DFT results

When fluorine substituting for oxygen in amorphous indium gallium zinc oxide (In:Ga:Zn = 1:3:6) (at an O site originally bonded to Ga at 1.87 Å, Ga at 1.95 Å, Zn at 1.99 Å, Zn at 2.33 Å) is calculated with HISS (remark: a learned potential made the glass; not checked against measurements; one site in one model), the transition level (1-/1+) below E$_c$ is -0.18 eV.

We ran GGA-PBEsol on site-exchange disorder in tetragonal titanium trialuminide [I4/mmm] (D022 structure, long-range order parameter 0.89, where 1 is ordered and 0 random) and found that its typical spacing from one titanium atom to the closest other titanium atom is 3.81 Å, its typical nearest-neighbor distance from Ti to Al is 2.70 Å and its typical spacing from one aluminum atom to the closest other aluminum atom is 2.71 Å.

We ran ωB97M-V//r2SCAN+rVV10 on the etch step *OH + *OH → *O + H2O(g) (H2O forming from OH and a neighbouring OH; once the site has reacted with 2 HCl) on bare amorphous HfO2 (1.19 nm² cell) (remark: not checked against measurements; one patch of a glass that a learned potential made; the initial surface may have a lower form) and found that its activation energy is 1.26 eV and its activation energy of the reverse reaction, measured from the adsorbed products is 0.34 eV.

When the reaction O-H* + Ru(EtCp)(dmpd) → O-Ru(dmpd)* + EtCpH (Ru(EtCp)(dmpd) = (2,4-dimethylpentadienyl)(ethylcyclopentadienyl)ruthenium) on β-Si$_3$N$_4$(0001) surface terminated with 6.0 OH nm⁻² and 6.0 NH nm⁻² (1.50 nm² cell) is calculated with r2SCAN+rVV10 (remark: not checked against measurements; the slab has a lower form), the ΔE, separated reactants → adsorbed products is 0.27 eV, the ΔE$_{rxn}$ (separated reactants → separated products) is 1.56 eV and the by-product desorption energy is 1.30 eV.

We ran rev-vdW-DF2 on HCOOH(ads) on Cl-precovered Mo(110) with an Cl areal density of 5.3 × 10^14 cm⁻² (1.12 nm² cell) (remark: the layer rearranges into a higher form than its reference, and a lower one may exist) and found that its sum of net atomic Bader charges over the adsorbate is -0.96 e, its adsorption-induced work function change is -0.19 eV and its highest harmonic wavenumber of the adsorbate is 3449 1/cm.

We ran scalar-relativistic r2SCAN on the yttrium–lead neutral-atom pair in isolation (lowest electronic state found, relative to the separate atoms) (remark: not checked against measurements) and found that its interaction potential at an internuclear distance of 0.8 Å is 732.1 eV, its interaction potential at an internuclear distance of 0.9 Å is 452.1 eV and its interaction potential at an internuclear distance of 1 Å is 287.7 eV.

When the magnesium–rhenium neutral-atom pair in isolation (lowest electronic state found, spin-unrestricted) is calculated with scalar-relativistic r2SCAN, the ⟨S^2⟩ at 0.25 Å separation is 0.76, the ⟨S^2⟩ at 0.3 Å separation is 0.76, the ⟨S^2⟩ at 0.35 Å separation is 0.76, the ⟨S^2⟩ at 0.4 Å separation is 0.76, the ⟨S^2⟩ at 0.45 Å separation is 0.75 and the ⟨S^2⟩ at 0.5 Å separation is 0.88.

When the reaction PH3 → PH2* + H* (opening one of the surface's Si-Si bonds) on Cl-passivated Si(100)-2×1 with each dimer atom bonded to one Cl (1.18 nm² cell) is calculated with rev-vdW-DF2//r2SCAN+rVV10 (remark: r2SCAN+rVV10 missed its lab check on barriers), the reaction barrier from the adsorbed state is 1.71 eV and the E$_{TS}$ relative to the separated reactants is 1.57 eV.

When Ti(CH3CH(CH3)O)4 adsorbed on N/Ti-terminated TiN(100) is calculated with detailed balance with unit sticking on optB88-vdW//rev-vdW-DF2 (remark: the same calculation in rev-vdW-DF2 missed its lab check on binding energies), the log10 k$_{des}$(200 °C) in s⁻¹ is -22.9, the log10 k$_{des}$(300 °C) in s⁻¹ is -14.9 and the log10 k$_{des}$(400 °C) in s⁻¹ is -9.3.

We ran GGA-PBEsol on rutile-type TiO$_2$ with 2 substitutional Al on the Ti sublattice and 1 vacancy on the O sublattice per 8-formula-unit cell (lowest arrangement found, (110) film at -2% biaxial strain, space group Cm) (remark: not checked against measurements) and found that its strain energy E$_{strain}$ relative to the zero-stress cell is 38.8 meV per formula unit and its average in-plane stress (tensile positive) is -10.4 GPa.

When IrF$_3$* → IrF$_2$* + F* on Ir(111) is calculated with harmonic transition-state theory on optB88-vdW//rev-vdW-DF2 (remark: the same calculation in rev-vdW-DF2 missed its lab check on barriers), the log10 k$_{fwd}$ (s⁻¹) at 200 °C is 7.5, the log10 k$_{fwd}$ (s⁻¹) at 300 °C is 8.5, the log10 k$_{fwd}$ (s⁻¹) at 400 °C is 9.3 and the log10 of the reverse reaction rate per site in s⁻¹ at unit coverages and 300 °C is 9.5.

When gaseous WF2 (name: tungsten difluoride) is calculated with binary-encounter-Bethe (BEB) theory on Hartree-Fock orbitals with an ωB97M-V threshold (remark: not checked against measurements; Hartree-Fock's electronic state may differ from DFT's; a ground state's spin is unsure), the total electron-impact ionization cross section at the peak is 6.32 Å² and the incident electron energy at maximum ionization cross section is 90 eV.

We ran ωB97M-V without VV10//ωB97X-D3(BJ) on gaseous BrF3 (name: bromine trifluoride) and found that its electric dipole moment is 1.41 D.

We ran PBEsol ΔSCF on r2SCAN geometries on the complex formed by In-site Hf and a Zn-on-Ga antisite defect in monoclinic IGZO [P2/m] (Ga and Zn ordered in rows, charge 0, on the In site with 6 O at 2.17 to 2.23 Å, atom: Hf with 7 O at 2.07 to 2.35 Å, part of the defect) (remark: such values missed their lab check, which had only other elements; the frozen core may make Hf's shifts 10 to 20% too large) and found that its Hf 4f BE shift referenced to the hafnium-on-gallium defect with charge +1 is -0.08 eV.

We ran ωB97M-V/SMD//B3LYP-D4 with no outer waters on [Fe(C$_3$H$_2$O$_4$)(H$_2$O)$_4$]⁰(aq) (octahedral, quintet, ligand bound by 2 carboxyl O; ligand, in any protonation state: malonate) and found that its intrinsic atomic orbital (IAO) charge of the Fe atom is 1.42 e, its intrinsic atomic orbital charge on the malonate ligand is -1.74 e, its average IAO charge per water ligand is 0.08 e, its IAO charge on the most positive H is 0.432 e and its spin density condensed to the iron atom is 3.78.

We ran rev-vdW-DF2 on SiHI* → SiI* + H* on the Si-terminated Mo$_3$Si(110) surface and found that its transition-state Si–H bond length for the bond being broken is 2.36 Å, its absolute value of the transition-state imaginary frequency, frozen slab is 464 1/cm, its transition-state net Bader charge of the adsorbate is -0.37 e and its ZPE difference between transition state and initial state is -0.05 eV.

When wz-Al$_{0.67}$Sc$_{0.33}$N with a cation-site Ga concentration of 8.33% ((0001) film at +1% biaxial strain, one quasi-random Al28Sc16Ga4N48 cell) is calculated with GGA-PBEsol (remark: the same calculation in r2SCAN+rVV10 missed its lab check), the high-frequency dielectric constant perpendicular to the c axis is 5.53 and the high-frequency relative permittivity ε$_∞$ along c is 5.87.

We ran r2SCAN+rVV10 on rutile-type TiO$_2$ with 2 substitutional Ga on the Ti sublattice and 1 vacancy on the O sublattice per 8-formula-unit cell (lowest arrangement found, (101) film clamped to the lattice of SnO2, space group P1) (remark: not checked against measurements; for one orientation of the dopants) and found that its strain energy E$_{strain}$ relative to the zero-stress cell is 99.4 meV per formula unit, its average in-plane stress (tensile positive) is 10.6 GPa, its strain applied to the film plane via the basal-plane lattice parameter (tension positive) is 3.64 % and its imposed in-plane lattice strain via the c-axis length (+ = tensile) is 7.64 %.

When cyclo[C(CH$_2$CH$_3$)(SiCl)CHCHCHCH]* → cyclo[C(CH$_2$CH$_3$)(Si)CHCHCHCH]* + Cl* on CsCl-type RuSi(110) with mixed Ru/Si termination is calculated with RPBE//rev-vdW-DF2, the forward barrier E$_a$,fwd, referenced to the adsorbed reactant is 0.87 eV.

We ran HSE on O-site C in β-gallium oxide (on the O site with 3 Ga neighbours at a mean 1.91 Å, net spin 1 μB at charge +3 and 0 μB at charge +2, in a metastable form at charge +3) (remark: it has rearranged away from the named sites; one charge is never the lowest (negative U); such values missed their lab check) and found that its luminescence band width at 0 K for capture of an electron by the defect with charge +3 is 0.58 eV.

When B segregant at the N-terminated Mo(110)/TiN(111) coincidence interface (one solute atom per 0.98 nm², matched at 14:13 surface cells, rotated by 0.8°, TiN strained by 0.2% and -2.7%) is calculated with r²SCAN (remark: this method missed its lab check; an idealized interface, with no sites tried inside the TiN; the fracture surfaces are metastable), the free-surface minus interface segregation energy per solute atom (Rice-Wang, negative = embrittling), with the solute on the TiN fracture surface is -2.40 eV and the areal change in work of separation caused by the solute (negative if embrittling), solute on the TiN fracture surface is -0.39 J/m^2.

We ran HSE on Ge-site B in alpha-quartz germanium dioxide [P3$_1$21] (charge +1, spin 1, about C1 symmetry, nucleus: O with 1 B at 1.38 Å and 1 Ge at 1.76 Å, 2.38 Å from the atom with the most spin) (remark: a lower, rearranged state exists) and found that its smallest-magnitude principal value of the ¹⁷O hyperfine tensor is 0.25 MHz, its intermediate-magnitude principal value of the ¹⁷O hyperfine tensor is -6.93 MHz, its oxygen-17 hyperfine interaction tensor eigenvalue farthest from zero is -12.0 MHz and its core correction A$_{1c}$ to the ¹⁷O Fermi-contact hyperfine coupling is 5.58 MHz.

When Pb on Zn's site in wurtzite ZnO [P63mc] is calculated with G0W0 from r2SCAN + r2SCAN relaxation energies (remark: spin-orbit coupling matters here, and is left out; the host's gap may be too narrow; not converged with the cell's size; not checked against measurements), the double donor level (1+/2+) above E$_v$ is 1.17 eV and the donor level (0/1+) above E$_v$ is 1.72 eV.

When the aqueous-phase reaction between HF and SiF(OH)$_2$(SiH$_3$) forming SiF$_2$(OH)$_2$ and SiH$_4$ (undissociated molecules at 1 mol/L in pure water, no explicit solvent) is calculated with LC-ωPBE-D3(BJ)/SMD//B3LYP-D4 (remark: checked against only a few measurements; the continuum hydrates HF too weakly), the Gibbs free energy of reaction at 25 °C is -141.6 kJ/mol.